Calculations on ZnC4H4SeS3 (P1) with DFT-PBEsol yield a lowest Γ-point phonon frequency excluding acoustic modes (imaginary reported as negative) of 46.18 1/cm, a relative permittivity εr (electronic contribution, averaged over directions) of 4.028 and a polarization-averaged long-wavelength refractive index of 2.007.

With DFT-r2SCAN, we obtain for TiV2SiC4 (P3m1) a lowest Γ-point phonon frequency excluding acoustic modes (imaginary reported as negative) of 111.3 1/cm.

Calculations on K2BeGeTe4 (I-4) (+2% biaxial strain in the (001) plane) with DFT-PBEsol yield a lowest Γ-point phonon frequency excluding acoustic modes (imaginary reported as negative) of 37.82 1/cm, a relative permittivity εr (electronic contribution, averaged over directions) of 8.156 and a polarization-averaged long-wavelength refractive index of 2.856.

With PBEsol+D3(BJ)-ATM, we obtain for Al2Se2ClBr (Cm) (on the lattice of Al2Te2ClBr) a lowest Γ-point phonon frequency excluding acoustic modes (imaginary reported as negative) of 38.02 1/cm.

Calculations on LaTaN2O (Pmc2_1) with DFT-HSE06 yield a lowest Γ-point phonon frequency excluding acoustic modes (imaginary reported as negative) of 67.35 1/cm.

With DFT-r2SCAN, we obtain for SrAgBi (I41md) (at 2 GPa) a lowest Γ-point phonon frequency excluding acoustic modes (imaginary reported as negative) of 24.29 1/cm.

Calculations on Bi2VSbO8 (I-4) (at 10 GPa) with DFT-r2SCAN yield a lowest Γ-point phonon frequency excluding acoustic modes (imaginary reported as negative) of 64.75 1/cm, a relative permittivity εr (electronic contribution, averaged over directions) of 6.075, a polarization-averaged long-wavelength refractive index of 2.465 and a Δn (ne − no) of -0.097.

With PET-OMat-S (machine-learned potential), we obtain for In4N3Sb (Pm) a lowest Γ-point phonon frequency excluding acoustic modes (imaginary reported as negative) of 48.83 1/cm.

With EAM (force field), we obtain for L21 TaNi2Al a lowest Γ-point phonon frequency excluding acoustic modes (imaginary reported as negative) of 181.1 1/cm.

With HISS, we obtain for CaYC4 (Cmmm) (+3% uniaxial strain along [001]) a lowest Γ-point phonon frequency excluding acoustic modes (imaginary reported as negative) of 100.6 1/cm.

With DFT-r2SCAN, we obtain for Na2CoO2 (R-3m) a lowest Γ-point phonon frequency excluding acoustic modes (imaginary reported as negative) of 143.2 1/cm.

With DFT-PBEsol, we obtain for LaCoP (I4_1md) a lowest Γ-point phonon frequency excluding acoustic modes (imaginary reported as negative) of 81.80 1/cm.

Calculations on Sc2In2S (R-3m) (-0.5% uniaxial strain along [11-20]) with DFT-PBEsol yield a lowest Γ-point phonon frequency excluding acoustic modes (imaginary reported as negative) of 47.60 1/cm.

Calculations on Zr2SnS5Se (P3m1) (at 2 GPa) with rVV10 yield a lowest Γ-point phonon frequency excluding acoustic modes (imaginary reported as negative) of 30.54 1/cm.

With DFT-r2SCAN, we obtain for Ta2Pb (Cmcm) a lowest Γ-point phonon frequency excluding acoustic modes (imaginary reported as negative) of 67.14 1/cm.

With rVV10, we obtain for Al4Se3S3 (Cm) a lowest Γ-point phonon frequency excluding acoustic modes (imaginary reported as negative) of 51.52 1/cm.

Calculations on Zr2CuAs4 (P-4m2) (-0.75% biaxial strain in the (001) plane) with DFT-PBEsol yield a lowest Γ-point phonon frequency excluding acoustic modes (imaginary reported as negative) of 81.87 1/cm.

With PET-OMat-S (machine-learned potential), we obtain for Mo2Ag2Cu (I4mm) (at 8 GPa) a lowest Γ-point phonon frequency excluding acoustic modes (imaginary reported as negative) of 82.86 1/cm.

With HSEsol, we obtain for YAgSeS (P3m1) a lowest Γ-point phonon frequency excluding acoustic modes (imaginary reported as negative) of 14.97 1/cm.

Calculations on Hf6MoWCo4 (I4/mmm) (on the lattice of Al6MoWCo4) with DFT-PBEsol yield a lowest Γ-point phonon frequency excluding acoustic modes (imaginary reported as negative) of 70.15 1/cm.

Calculations on K2CaH3F (Immm) with DFT-r2SCAN yield a lowest Γ-point phonon frequency excluding acoustic modes (imaginary reported as negative) of 71.81 1/cm.

With DFT-HSE06, we obtain for Hf4PdHg (P4/mmm) a lowest Γ-point phonon frequency excluding acoustic modes (imaginary reported as negative) of 53.49 1/cm.

Calculations on Sc2IrCu (Fm-3m) with DFT (LDA) yield a lowest Γ-point phonon frequency excluding acoustic modes (imaginary reported as negative) of 117.4 1/cm.

With DFT-r2SCAN, we obtain for GaAlNP (P3m1) a lowest Γ-point phonon frequency excluding acoustic modes (imaginary reported as negative) of 117.4 1/cm.